DFT results

With DD-r2SCAN, we obtain for an aluminum vacancy (V(Al)) in zincblende AlAs (N↑ − N↓ equivalent to 2 μB at q = -1 and 1 μB at q = -2) (remark: the spin is unsure; the carrier changes its orbital on the way; from an extrapolated curve; such barriers missed their lab check, and real ones can be far lower) a classical hole-capture energy barrier from the crossing of the configuration-coordinate curves, initial charge -2 of 1.10 eV.

Calculations on substitutional Al on Si sites at the (101) twin boundary of C54-TiSi2 (1 solute atom per 0.80 nm², axes chosen with a < b < c) with RPBE (remark: not checked against measurements) yield a Rice-Wang change in work of separation per solute atom, solute at its most stable site on either fracture surface (negative if embrittling) of -0.21 eV.

Calculations on the ligand transfer F* + AlCl(CH3)2 → Cl* + AlF(CH3)2, which hands Cl to a top Zr atom (originally bonded to 5 F and 3 O; already with 2 Cl in place of as many F) on fluorinated monoclinic ZrO2(-111), with 18.0 F per nm² (1.33 nm² cell) with ωB97M-V//r2SCAN+rVV10 (remark: not checked against measurements; the ligand ends on another atom; the starting surface has a lower form; the surface is metastable, as it has a lower form) yield a reaction energy from the deepest bound state found to the separated products of 2.05 eV.

Calculations on an In atom (neighbours O at 2.06, 2.11, 2.17 and 2.24 Å; H at 1.88 Å; nearest metal Ga at 3.22 Å; 1.88 Å from the defect) at an O vacancy holding two H (charge 0; as two H on metals; the missing O was bonded to 4 In; nearest metals In at 2.2 Å, In at 2.2 Å, In at 2.3 Å, In at 2.4 Å and Ga at 3.7 Å) in amorphous InGaO_x (In/Ga = 2/1) with HSE06 ΔSCF on r2SCAN geometries (remark: not checked against measurements; a learned potential made the glass) yield a XPS chemical shift ΔE_b of the In 3d level relative to its mean in the defect-free film of -0.17 eV.

With RPBE on rescaled r2SCAN geometries, we obtain for a freestanding 4.94 nm (110) film of W in Im-3m (22-layer slab at 300 K, current in the [1-1-1] direction) (remark: not checked against measurements) a ballistic-limit G/W (chemical potential shift Δμ = -0.2 eV) of 54.0 G₀/nm, a ballistic-limit G/W (chemical potential shift Δμ = -0.1 eV) of 54.2 G₀/nm, a ballistic-limit G/W (chemical potential shift Δμ = +0.1 eV) of 62.8 G₀/nm and a ballistic-limit G/W (chemical potential shift Δμ = +0.2 eV) of 69.5 G₀/nm.

With LAK on r2SCAN geometries, we obtain for a Zn atom (neighbours O at 1.96, 2.04, 2.04 and 2.50 Å; H at 1.68 Å; nearest metal Zn at 2.94 Å; 1.68 Å from the defect) at an O vacancy holding two H (charge 0; as two H on metals; the missing O was bonded to 2 In and 2 Zn; nearest metals In at 2.0 Å, Zn at 2.1 Å, Zn at 2.2 Å, In at 2.9 Å and Ga at 3.1 Å) in amorphous In-Ga-Zn oxide (In:Ga:Zn = 1:1:4) (remark: such values missed their lab check; a learned potential made the glass) a C_Q (e²qQ/h) of ⁶⁷Zn of -14.8 MHz and an asymmetry parameter of the nuclear quadrupole interaction of 0.31.

Calculations on an O atom (in HO2; bonded to H and O, and to Ti of the surface; donating an H bond to O) of the adsorbed product of the step OH* + H2O2 → OOH* + H2O on hydroxylated anatase TiO2(001) at a terminal OH coverage of 4.7 nm⁻² (adsorbed at a surface density of 0.78 × 10¹⁴ per cm²) with r2SCAN ΔSCF on r2SCAN+rVV10 geometries (remark: not checked against measurements; the real surface's full reconstruction is left out; the product may have lower forms; less sure, as electrons probably drifted into a level that the hole pulls down) yield a ΔE_B(O 1s) relative to gas-phase H2O2 (O bonded to H and O) of -1.68 eV and a ΔE_final O 1s vs. O bonded to H and O in H2O2 vapour of -3.09 eV.

Calculations on an O atom (in C3NiO3; bonded to C; one of 3 alike) of the adsorbed product of the step Ni(CO)4 → Ni(CO)3* + CO on hydroxylated m-HfO2(-111) slab with 2.3 singly coordinated and 2.3 bridge-bonded OH groups per nm² of surface (adsorbed at a surface density of 0.76 × 10¹⁴ per cm²) with HSE06 ΔSCF on r2SCAN+rVV10 geometries (remark: its lab check passed, but had no case like this; the product may have lower forms; less sure, as electrons probably drifted into a level that the hole pulls down) yield an O 1s core-level binding energy (CLBE, from the surface's pre-adsorption vacuum level, aligned to one measured peak) of 538.78 eV and an O 1s chemical shift referenced to the substrate's own O 1s line of 3.58 eV.

With r2SCAN+rVV10, we obtain for the reaction N-H* + Al(NMe2)3 → N-Al(NMe2)2* + HNMe2 (first ligand exchange) on β-Si3N4(0001) surface with 6.0 NH2/nm² and 6.0 NH/nm² (calculated in a cell of 1.50 square nanometers) a zero-point energy correction to the activation barrier from the adsorbed state of -0.10 eV, a zero-point vibrational energy (ZPVE) correction to the transition state energy with respect to the isolated reactants of -0.06 eV, a ΔZPE of adsorption prior to reaction of 0.03 eV and a ZPE correction to the reaction energy from separated reactants to separated products of -0.01 eV.

Calculations on SiH2I adsorbed on a silicon-terminated TaSi2(10-12) slab precovered with 9.2 chlorine atoms per nm² (1.53 nm² of surface per periodic cell) with r2SCAN+rVV10//rev-vdW-DF2 (remark: the same calculation in rev-vdW-DF2 missed its lab check on clean surfaces; the surface itself rearranges; the layer rearranges into a higher form than its reference, and a lower one may exist; the layer has a lower arrangement that the search missed; may include a further rebuilding of the surface; the layer is metastable) yield a reaction energy to form it from the gases SiH4, HI and H2 of -0.21 eV and a ΔE_ads relative to the clean surface (positive = weaker adsorption) of 1.66 eV.

Calculations on Co(CH2CHCH2)(CO)3 on Co/Si-terminated CoSi(100) in the presence of preadsorbed silicon (14.1 × 10¹⁴ atoms/cm²) (1.56 nm² of surface per periodic cell) with rev-vdW-DF2 (remark: the surface itself rearranges) yield a closest Co(ads)–Si(surf) contact of 2.59 Å and a closest C(ads)–Si(surf) contact of 1.95 Å.

Calculations on a C atom (in C8H13Pt; bonded to H, 2 C and Pt; one of 4 alike) of reacted Pt(MeCp)Me3 (split into C8H13Pt (on Ge) and CH3 (on Ge)) on pristine p(2×2)-reconstructed Ge(100) with buckled dimers (adsorbed at a surface density of 0.78 × 10¹⁴ per cm²) with HSE06 ΔSCF on r2SCAN+rVV10 geometries (remark: its lab check passed, but had no case like this; other products may be lower) yield a C 1s core-level binding energy (CLBE, from the surface's pre-adsorption vacuum level, aligned to one measured peak) of 289.44 eV.

With RPBE, we obtain for a single Zr adatom at an A step (with a square microfacet) of Pt(111) (remark: the same calculation in r2SCAN+rVV10 missed its lab check on barriers; the adatom is metastable, as it's lower once it enters or rearranges the surface) a diffusion barrier for hops on the terrace above the step of 0.134 eV, a barrier to adatom hopping along the ascending step edge, on the lower terrace side of 0.700 eV, a hopping barrier for interlayer transport down the step, measured from the upper-edge site of 0.905 eV, an Ehrlich-Schwoebel (ES) barrier, hopping mechanism, as descent saddle minus terrace saddle of 0.812 eV, a step-edge exchange barrier for downward transport, referenced to the adatom at the upper edge of 0.028 eV and an Ehrlich-Schwoebel (ES) barrier, exchange mechanism, as descent saddle minus terrace saddle of -0.065 eV.

With harmonic transition-state theory on optB88-vdW//rev-vdW-DF2, we obtain for the reaction N2H4* → 2 NH2* on Ru(0001) precovered with 1.3 cod per nm² (1.59 nm² cell, cod: 1,5-cyclooctadiene) (remark: the same calculation in rev-vdW-DF2 missed its lab check on clean surfaces' barriers; any barrier to entering the layer is left out) a common logarithm of the reaction probability per surface collision from the gas phase at 300 °C, layer blocking not included of 0.0.

With r2SCAN ΔSCF on HSE06 geometries, we obtain for an N atom (bonded to 4 Ga at 1.86 to 2.01 Å; 3.2 Å from the defect's centre; 4.2 Å into the GaN from the interface at the Ga face (0001) of GaN) at an N vacancy (charge +3; 4.2 Å into the GaN from the interface at the Ga face (0001) of GaN) in a stack of fully strained Al0.25Ga0.75N epilayer on GaN(0001) (remark: atoms' shifts narrowly missed their lab check; one small model of the interface; the alloy is an ordered stand-in) a N 1s CLS vs. the mean BE in the defect-free GaN interior of 1.24 eV.

Calculations on Ga on Al's site next to interstitial O in alpha-Al2O3 in R-3c (charge -1, spin 1/2, about C1 symmetry) with HSE (remark: this charge is never the stable one) yield a total aluminum spin population of -0.02 electrons, a total gallium spin population of 0.00 electrons and a total oxygen spin population of 1.02 electrons.